First-principles data

1. CoPt6Cu (space group P4/mmm): DFT (r2SCAN) shear modulus 87.3 GPa, Young's modulus 234 GPa, Poisson ratio 0.34, theoretical density 18.6 g/cm^3, bulk modulus under hydrostatic loading 244 GPa, universal elastic anisotropy (AU) 0.37
2. Sc3Zn (space group Immm): DFT (r2SCAN) shear modulus 44.8 GPa, Young's modulus 109 GPa, Poisson ratio 0.22, theoretical density 3.86 g/cm^3, bulk modulus under hydrostatic loading 64.6 GPa, universal elastic anisotropy (AU) 0.56